Relaxed structures from a DFT study of Mn on In's site at the In core of the perfect 60° dislocation in InP (F-43m)

They can include metastable forms and reference structures, such as a clean host or a free molecule. Learned potentials proposed many of the starting structures, and made any amorphous part.

The defect in the dipole's cell (In287MnP288, charge -1, net moment 5 μB), relaxed in r2SCAN:
576
Lattice="19.6787 -20.5315 -0.9592 23.5939 20.5315 0.4259 0 0 16.707" pbc="T T T"
P 23.939 -3.845 -0.066
In 19.054 -2.976 -0.07
In 26.352 -2.982 -0.059
P 16.713 -3.882 0.039
P 21.715 -7.257 0.123
P 29.09 -7.191 0.133
In 24.121 -6.405 0.089
P 31.568 -3.574 0.083
P 21.509 -17.534 0.214
In 23.967 -16.659 0.205
P 24.135 -14.092 0.224
In 26.581 -13.258 0.228
P 26.642 -10.671 0.19
In 21.777 -9.818 0.2
In 29.078 -9.802 0.213
In 16.908 -6.421 0.208
In 31.516 -6.218 0.186
P 11.42 -0.63 0.238
In 16.774 -16.692 0.284
P 16.942 -14.134 0.344
In 19.336 -13.247 0.267
P 19.378 -10.688 0.263
In 14.621 -9.853 0.402
P 14.552 -7.321 0.411
In 34.186 -2.854 0.41
P 12.243 -10.719 0.541
In 12.062 -3.084 0.455
In 9.827 -6.617 0.645
P 42.137 -0.469 0.58
In 37.332 0.435 0.655
P 7.411 -7.331 0.77
P 9.803 -4.128 0.804
P 34.805 -0.359 0.778
P 37.967 2.949 0.795
In 5.353 -2.934 0.934
In 35.851 7.293 0.901
In 33.46 4.018 0.985
P 33.444 6.538 1.016
P 6.032 -0.447 1.143
In 1.31 0.464 1.104
P 31.132 3.072 1.111
In 31.018 10.683 1.112
In 8.565 0.384 1.164
P 9.21 2.898 1.193
In 28.66 7.358 1.179
P 28.618 9.882 1.211
In 11.793 3.607 1.275
P 11.773 6.254 1.252
P 26.314 6.418 1.306
In 14.188 7.211 1.316
P 14.208 9.826 1.253
P 21.486 9.812 1.342
In 16.645 10.673 1.321
In 23.884 10.691 1.309
P 23.949 13.249 1.348
P 16.726 13.255 1.323
In 26.343 14.151 1.302
P 16.858 2.954 1.439
In 26.461 3.869 1.368
P 19.116 6.388 1.379
In 21.522 7.249 1.369
In 19.172 14.094 1.365
P 19.4 16.654 1.43
P 26.54 16.701 1.398
In 21.855 17.543 1.438
P 14.923 -0.556 1.465
P 24.112 2.96 1.467
In 19.267 3.822 1.469
In 17.265 0.403 1.627
P 22.162 -0.465 1.712
P 29.425 -0.377 1.703
In 24.527 0.424 1.695
P 20.285 -3.85 2.039
In 22.668 -2.99 1.996
P 27.686 -3.797 2.062
In 15.502 -3.006 2.109
In 30.123 -2.861 2.107
P 25.378 -7.242 2.188
In 20.49 -6.401 2.205
In 27.801 -6.372 2.204
In 20.344 -16.663 2.307
P 20.521 -14.103 2.348
In 22.937 -13.233 2.313
P 22.992 -10.667 2.29
P 30.278 -10.723 2.314
In 25.414 -9.816 2.271
P 18.111 -7.277 2.296
P 32.731 -7.158 2.297
P 17.927 -17.572 2.354
In 15.801 -13.239 2.444
In 18.188 -9.824 2.356
In 35.204 -6.379 2.446
In 31.54 0.85 2.403
P 15.808 -10.698 2.479
In 13.363 -6.481 2.513
P 13.223 -3.959 2.522
P 35.396 -3.808 2.485
In 11.05 -9.911 2.645
In 37.907 -2.988 2.563
P 11.016 -7.402 2.716
P 38.56 -0.484 2.673
In 41.002 0.43 2.665
In 6.285 -6.443 2.877
In 8.773 -3.176 2.921
Mn 34.273 0.711 2.892
In 36.899 3.92 2.896
P 6.371 -3.907 3.004
P 34.54 3.086 3.049
P 37.01 6.449 2.976
In 32.26 7.368 3.11
P 2.438 -0.427 3.193
In 4.908 0.463 3.227
In 29.945 4.049 3.153
P 29.866 6.56 3.246
P 32.22 9.884 3.183
P 9.521 -0.732 3.284
P 5.474 2.993 3.251
In 7.985 3.796 3.277
P 8.103 6.382 3.28
In 10.569 7.189 3.328
In 27.447 10.724 3.315
In 13.005 10.752 3.326
In 13.557 0.257 3.429
P 13.137 2.84 3.386
P 27.669 2.996 3.446
P 15.452 6.369 3.421
In 25.119 7.277 3.397
P 17.861 9.81 3.416
P 25.068 9.828 3.391
In 20.282 10.667 3.431
P 27.48 13.263 3.378
In 22.777 14.113 3.445
In 15.554 3.782 3.496
In 22.903 3.837 3.544
P 22.738 6.393 3.46
In 17.875 7.234 3.458
P 20.361 13.232 3.453
P 23.004 16.67 3.522
In 25.424 17.59 3.497
P 20.52 2.966 3.576
In 28.081 0.461 3.715
P 18.547 -0.457 3.758
P 25.752 -0.476 3.814
In 20.922 0.423 3.769
P 23.936 -3.848 4.11
In 19.056 -2.974 4.107
In 26.349 -2.989 4.113
P 16.714 -3.88 4.216
P 31.597 -3.552 4.248
P 21.714 -7.257 4.299
P 29.098 -7.183 4.308
In 24.12 -6.407 4.264
P 21.509 -17.534 4.389
In 23.967 -16.659 4.381
P 24.136 -14.09 4.401
In 26.583 -13.255 4.404
In 19.342 -13.243 4.443
P 19.38 -10.686 4.44
P 26.645 -10.668 4.366
In 21.778 -9.817 4.377
In 29.081 -9.795 4.389
In 16.91 -6.418 4.385
In 31.526 -6.201 4.359
P 11.419 -0.63 4.414
In 16.794 -16.684 4.452
P 16.95 -14.128 4.52
In 14.625 -9.846 4.579
P 14.554 -7.316 4.589
In 12.062 -3.084 4.632
In 34.243 -2.833 4.56
P 12.247 -10.705 4.719
In 9.826 -6.617 4.822
P 42.124 -0.46 4.758
P 35.068 -0.394 4.831
In 37.498 0.418 4.793
P 7.411 -7.333 4.947
P 9.802 -4.128 4.981
P 38 2.952 4.951
In 5.353 -2.933 5.111
In 33.456 4.078 5.118
In 35.856 7.31 5.076
P 33.441 6.586 5.19
P 6.034 -0.447 5.32
In 8.567 0.385 5.342
In 1.303 0.465 5.283
P 31.075 3.26 5.269
In 31.018 10.681 5.288
P 9.211 2.899 5.37
P 11.774 6.255 5.429
In 28.669 7.342 5.358
P 14.208 9.827 5.429
P 28.621 9.871 5.389
In 11.794 3.608 5.452
In 26.469 3.868 5.52
P 26.316 6.417 5.48
In 14.189 7.212 5.493
In 21.522 7.249 5.545
P 21.486 9.811 5.518
In 16.645 10.677 5.499
In 23.885 10.691 5.486
P 23.95 13.248 5.525
P 16.723 13.259 5.5
In 19.169 14.098 5.544
In 26.343 14.152 5.478
P 14.923 -0.556 5.642
P 16.858 2.955 5.616
P 24.119 2.959 5.641
In 19.267 3.822 5.645
P 19.117 6.388 5.556
P 19.397 16.66 5.612
P 26.54 16.702 5.574
In 21.852 17.55 5.617
In 31.533 0.803 5.715
P 29.341 -0.408 5.842
In 17.265 0.403 5.803
P 22.172 -0.461 5.892
In 24.542 0.425 5.879
P 20.286 -3.849 6.216
P 27.687 -3.798 6.236
In 22.669 -2.987 6.173
In 15.502 -3.005 6.286
In 30.129 -2.869 6.26
In 25.415 -9.816 6.447
P 25.379 -7.242 6.364
In 20.491 -6.4 6.382
In 27.802 -6.373 6.378
P 17.933 -17.569 6.531
In 20.349 -16.661 6.485
P 20.523 -14.102 6.525
In 22.939 -13.232 6.491
P 22.993 -10.666 6.466
P 30.278 -10.722 6.49
In 18.189 -9.825 6.532
P 18.112 -7.277 6.473
P 32.731 -7.157 6.472
In 15.799 -13.241 6.617
In 35.201 -6.377 6.626
P 15.808 -10.7 6.655
In 13.363 -6.479 6.69
P 13.223 -3.958 6.699
P 35.388 -3.804 6.67
In 37.899 -2.983 6.743
In 11.049 -9.908 6.823
P 11.016 -7.4 6.894
P 38.579 -0.485 6.89
In 41.018 0.432 6.868
In 34.011 0.654 6.91
In 36.928 3.905 7.047
In 6.285 -6.442 7.054
In 8.773 -3.175 7.098
P 37.009 6.438 7.144
P 6.371 -3.907 7.181
P 34.539 3.141 7.187
In 32.255 7.374 7.295
P 2.438 -0.427 7.369
In 4.908 0.463 7.403
P 5.474 2.993 7.428
In 29.919 4.039 7.381
P 29.865 6.556 7.442
P 32.219 9.889 7.364
P 9.521 -0.732 7.462
In 7.985 3.797 7.454
P 8.103 6.383 7.457
In 10.568 7.189 7.504
In 27.447 10.725 7.488
In 13.005 10.752 7.501
In 13.557 0.257 7.606
P 13.138 2.841 7.563
P 27.644 3.013 7.631
P 15.452 6.37 7.598
P 22.738 6.394 7.636
In 17.876 7.234 7.635
In 25.12 7.275 7.572
P 17.862 9.81 7.592
P 25.069 9.827 7.567
In 20.283 10.667 7.608
P 20.362 13.232 7.628
P 27.48 13.264 7.553
In 22.778 14.114 7.621
In 15.555 3.782 7.673
In 22.905 3.838 7.716
P 23.005 16.671 7.697
In 25.425 17.59 7.675
P 20.522 2.967 7.751
P 18.546 -0.457 7.934
In 20.921 0.423 7.944
In 28.13 0.508 7.898
P 25.796 -0.459 7.995
P 23.942 -3.842 8.286
In 19.055 -2.974 8.284
In 26.354 -2.979 8.286
In 24.123 -6.403 8.44
P 16.714 -3.881 8.393
P 31.575 -3.563 8.426
P 26.644 -10.669 8.543
P 21.716 -7.254 8.476
P 29.093 -7.187 8.485
In 31.52 -6.214 8.535
P 21.513 -17.533 8.568
In 16.795 -16.685 8.626
In 23.97 -16.658 8.559
P 24.137 -14.09 8.578
In 26.583 -13.256 8.581
In 19.341 -13.243 8.619
P 19.38 -10.685 8.617
In 21.779 -9.815 8.553
In 29.08 -9.799 8.565
In 16.909 -6.419 8.561
P 11.418 -0.629 8.592
P 16.947 -14.129 8.695
In 34.201 -2.875 8.748
In 14.623 -9.849 8.754
P 14.553 -7.319 8.765
In 12.062 -3.082 8.809
P 12.246 -10.714 8.894
P 42.143 -0.468 8.947
In 9.827 -6.615 9
P 34.944 -0.387 9.018
In 37.431 0.436 8.959
P 7.411 -7.329 9.125
P 37.991 2.954 9.127
P 9.803 -4.127 9.158
In 35.858 7.299 9.247
In 5.352 -2.934 9.289
In 33.455 4.058 9.297
P 33.442 6.568 9.363
P 6.029 -0.446 9.499
In 8.563 0.384 9.519
In 1.316 0.466 9.466
P 9.209 2.898 9.548
P 31.091 3.204 9.46
In 28.66 7.36 9.536
In 31.017 10.686 9.467
In 11.793 3.607 9.629
P 11.773 6.255 9.606
P 14.208 9.827 9.605
P 28.617 9.884 9.568
In 26.452 3.873 9.715
P 19.118 6.389 9.733
P 26.313 6.421 9.661
In 14.188 7.212 9.669
In 21.524 7.249 9.723
P 21.487 9.812 9.696
In 16.645 10.674 9.675
In 23.887 10.69 9.663
P 23.949 13.249 9.702
P 16.725 13.256 9.675
In 19.17 14.096 9.72
In 26.344 14.149 9.656
P 14.924 -0.556 9.819
P 16.86 2.955 9.793
P 24.109 2.958 9.82
In 19.27 3.823 9.822
P 19.397 16.657 9.786
P 26.539 16.7 9.752
In 21.853 17.546 9.794
In 17.267 0.403 9.981
In 24.541 0.424 10.044
P 22.172 -0.462 10.066
P 29.325 -0.418 10.051
In 22.669 -2.988 10.349
P 20.286 -3.849 10.392
P 27.684 -3.8 10.413
In 31.412 0.875 10.39
P 25.377 -7.243 10.541
In 15.503 -3.005 10.463
In 30.128 -2.889 10.456
P 22.992 -10.667 10.643
In 25.414 -9.817 10.624
P 18.112 -7.276 10.65
P 32.73 -7.159 10.649
In 20.491 -6.4 10.558
In 27.801 -6.377 10.556
P 17.928 -17.571 10.706
In 20.346 -16.662 10.661
P 20.521 -14.102 10.702
In 22.937 -13.233 10.667
P 30.278 -10.723 10.667
In 18.189 -9.824 10.709
In 15.802 -13.238 10.795
P 15.808 -10.698 10.831
In 35.202 -6.383 10.799
P 35.388 -3.806 10.845
In 13.363 -6.48 10.867
P 13.223 -3.959 10.875
In 37.904 -2.99 10.919
In 11.051 -9.911 10.999
P 38.546 -0.48 11.041
In 40.998 0.431 11.029
P 11.017 -7.402 11.069
In 6.285 -6.444 11.233
In 34.038 0.68 11.185
In 36.944 3.916 11.232
In 8.773 -3.176 11.275
P 37.011 6.445 11.323
P 6.371 -3.908 11.358
P 34.553 3.162 11.373
In 32.261 7.371 11.468
P 32.22 9.886 11.538
P 9.521 -0.733 11.638
P 2.434 -0.426 11.556
In 4.905 0.463 11.585
P 5.472 2.993 11.607
In 7.984 3.796 11.632
In 29.916 4.066 11.551
P 8.103 6.382 11.634
P 29.864 6.572 11.615
P 13.138 2.84 11.739
In 10.568 7.188 11.681
P 25.069 9.827 11.746
In 13.005 10.75 11.678
In 27.448 10.722 11.674
P 27.481 13.261 11.733
In 13.557 0.256 11.782
P 27.649 3.011 11.809
In 15.555 3.782 11.849
P 15.452 6.37 11.774
P 22.739 6.393 11.815
In 17.876 7.234 11.811
In 25.12 7.276 11.754
P 17.861 9.811 11.77
In 20.282 10.668 11.785
P 20.36 13.234 11.808
In 22.777 14.114 11.799
P 20.522 2.966 11.93
In 22.905 3.836 11.9
P 23.002 16.671 11.878
In 25.423 17.59 11.851
P 18.55 -0.457 12.111
In 20.927 0.422 12.122
In 28.078 0.495 12.104
P 25.759 -0.473 12.176
P 23.937 -3.847 12.464
In 19.056 -2.974 12.461
In 26.351 -2.989 12.468
In 24.12 -6.407 12.618
P 16.714 -3.881 12.569
P 31.578 -3.567 12.612
P 21.502 -17.535 12.747
In 23.962 -16.66 12.737
P 26.643 -10.671 12.72
In 21.778 -9.817 12.73
In 29.079 -9.801 12.743
P 21.714 -7.256 12.653
P 29.092 -7.189 12.663
In 16.909 -6.42 12.738
In 31.52 -6.22 12.715
In 16.8 -16.685 12.806
P 24.134 -14.092 12.755
In 26.581 -13.258 12.758
In 19.341 -13.243 12.796
P 19.379 -10.686 12.793
P 11.419 -0.631 12.767
P 16.947 -14.129 12.873
In 14.623 -9.85 12.932
P 14.553 -7.319 12.942
In 34.208 -2.894 12.933
In 12.062 -3.084 12.986
P 12.245 -10.714 13.071
P 42.101 -0.457 13.129
In 37.468 0.431 13.149
In 9.826 -6.618 13.176
P 35.008 -0.423 13.218
P 7.411 -7.336 13.303
P 9.802 -4.129 13.334
P 37.998 2.954 13.308
In 35.857 7.299 13.428
In 5.353 -2.934 13.465
In 33.445 4.062 13.487
P 33.44 6.571 13.543
In 1.289 0.465 13.644
P 31.081 3.202 13.624
In 31.019 10.677 13.646
P 6.036 -0.448 13.674
In 8.568 0.385 13.695
P 9.211 2.899 13.724
In 28.669 7.341 13.73
In 11.794 3.607 13.806
P 11.773 6.255 13.782
P 26.316 6.418 13.84
In 14.189 7.211 13.846
P 14.208 9.827 13.782
P 28.621 9.869 13.75
In 23.884 10.69 13.84
In 26.343 14.153 13.831
In 26.466 3.872 13.902
P 19.116 6.387 13.909
In 21.521 7.248 13.898
P 21.486 9.81 13.871
In 16.644 10.677 13.852
P 23.95 13.247 13.877
P 16.722 13.262 13.855
In 19.168 14.1 13.899
P 26.541 16.701 13.927
P 14.923 -0.557 13.994
P 16.858 2.954 13.969
P 24.118 2.959 14.001
In 19.266 3.822 13.999
P 19.391 16.664 13.97
In 21.848 17.55 13.973
P 22.174 -0.461 14.248
P 29.314 -0.424 14.231
In 17.265 0.402 14.155
In 24.544 0.425 14.241
In 22.669 -2.988 14.528
In 31.427 0.846 14.495
P 20.286 -3.849 14.569
P 27.681 -3.804 14.593
In 15.502 -3.007 14.639
In 30.124 -2.892 14.641
P 25.375 -7.245 14.718
In 20.49 -6.4 14.736
In 27.798 -6.379 14.734
In 20.337 -16.664 14.842
In 22.935 -13.235 14.845
P 22.99 -10.669 14.82
P 30.277 -10.724 14.844
In 25.412 -9.819 14.801
P 18.112 -7.277 14.827
P 32.729 -7.162 14.829
P 17.916 -17.573 14.893
P 20.518 -14.105 14.88
In 18.188 -9.825 14.887
In 15.8 -13.24 14.973
P 15.807 -10.699 15.009
In 13.362 -6.482 15.044
In 35.199 -6.381 14.984
P 35.379 -3.804 15.041
P 13.222 -3.96 15.052
In 37.892 -2.983 15.104
In 11.049 -9.914 15.176
P 11.016 -7.405 15.246
In 40.966 0.431 15.231
P 38.5 -0.469 15.271
In 34.027 0.674 15.337
In 6.285 -6.442 15.407
In 36.941 3.911 15.415
P 6.372 -3.907 15.534
In 8.773 -3.176 15.451
P 34.552 3.154 15.548
P 37.01 6.442 15.501
P 2.438 -0.428 15.72
In 32.264 7.359 15.658
P 32.221 9.876 15.718
P 9.522 -0.733 15.815
In 4.908 0.462 15.755
P 5.473 2.993 15.781
In 7.985 3.796 15.807
In 29.953 4.013 15.772
P 8.102 6.381 15.811
P 29.876 6.532 15.803
In 27.444 10.729 15.844
P 13.137 2.84 15.916
In 10.568 7.187 15.858
In 25.116 7.276 15.931
P 17.861 9.809 15.945
P 25.068 9.828 15.922
In 13.005 10.748 15.856
P 27.479 13.267 15.907
In 13.558 0.256 15.958
P 27.661 3.004 15.994
In 15.555 3.781 16.026
P 15.452 6.369 15.951
P 22.736 6.394 15.99
In 17.875 7.233 15.988
In 20.282 10.666 15.96
P 20.362 13.231 15.98
In 22.779 14.112 15.973
P 23.006 16.669 16.048
In 25.426 17.588 16.027
P 20.519 2.966 16.105
In 22.902 3.838 16.075
P 18.543 -0.459 16.287
In 20.917 0.422 16.297
In 28.126 0.494 16.319
P 25.789 -0.461 16.361
